Simulation summary

rhombohedral MgSnN$_2$ in No. 160, +3% [0001] uniaxial strain, lateral dimensions fixed
functional: SevenNet-0+D3(BJ) (machine-learned potential)
remark: without LO-TO splitting
highest zone-center phonon: 619 cm⁻¹

PtSe$_2$, free-standing 2D crystal
functional: r2SCAN
remark: without LO-TO splitting
highest zone-center phonon: 232 cm⁻¹

NbMo in Pm-3m, on the lattice of WMo
functional: PBEsol
remark: without LO-TO splitting
highest zone-center phonon: 287 cm⁻¹

rhombohedral Sc$_2$InGaO$_6$ in No. 146
functional: PBEsol
remark: without LO-TO splitting
highest zone-center phonon: 633 cm⁻¹